formula  method  remark  thermochemical reaction threshold ΔE(0 K) [eV]
formation of the AsH3⁺/GaH3⁻ ion pair in electron collisions with free GaH3(AsH3) molecules  PBE0-D3(BJ)//ωB97X-D3(BJ)  not checked against measurements  9.77
the gas-phase ion-pair formation e⁻ + SiF2Br → SiFBr⁺ + F⁻ + e⁻  ωB97M-V//ωB97X-D3(BJ)  not checked against measurements  10.97